Simulation summary

| Formula | System | Theory | Remark | Result |
|---|---|---|---|---|
| amorphous oxide of In and Zn in the atomic ratio 1:1 | Zn atom (bonded to 4 O; 3.21 Å from the defect) at interstitial H (charge -1; as H on metal; nearest metals Zn at 1.6 Å, Zn at 1.8 Å, In at 2.6 Å, In at 2.8 Å and Zn at 3.2 Å) | DFT (r2SCAN) | such values missed their lab check; a learned potential made the glass; usually not the lowest form at this charge; includes a lasting rearrangement of the glass | ⁶⁷Zn C_Q 30.9 MHz; η (EFG) 0.10 |
| dimerized Si(100)-(2×1) surface saturated with one Cl atom per dimer atom | reaction Cl* + B2H6 → H* + B2H5Cl, A = 1.18 nm², P = 10 Pa | transition-state theory on r²SCAN+rVV10 | this method missed its lab check on sticking probabilities | base-10 logarithm of the per-site net rate in s⁻¹ at 150 °C, assuming no competing reactions -18.8; base-10 logarithm of the per-site net rate in s⁻¹ at 250 °C, assuming no competing reactions -15.0; base-10 logarithm of the per-site net rate in s⁻¹ at 350 °C, assuming no competing reactions -12.3; base-10 logarithm of the per-site net rate in s⁻¹ at 450 °C, assuming no competing reactions -10.4 |